First-principles data

formula & case & method & remark & result \\
\hline
Fd-3m Ge with [Be_Ge] = 1.4×10²¹ cm⁻³ (3.12% of lattice sites) & neutral dopants in a periodic supercell, undoped r2SCAN lattice parameters, without SOC, CBM taken at L & r²SCAN & not checked against measurements & shift of the valence band edge on doping (aligned at the host's cores) 0.232 eV; spectral weight kept by the valence band edge 96 %; share of the valence band edge on Be 3.0 %; shift of the conduction band edge on doping (aligned at the host's cores) 0.190 eV; spectral weight kept by the conduction band edge 95 %; share of the conduction band edge on Be 1.3 % \\
N on O's site in amorphous In-Ga oxide (In:Ga = 1:5) & mean over sites & HSE06 (relaxed in HSE06) & a learned potential made the glass; not checked against measurements, and a related check on crystals missed & transition level below conduction band (+1/0) 1.30 eV; transition level below conduction band (0/-1) 1.17 eV; transition level above valence band (+1/-1) 1.95 eV; transition level above valence band (+1/0) 1.88 eV; transition level above valence band (0/-1) 2.01 eV \\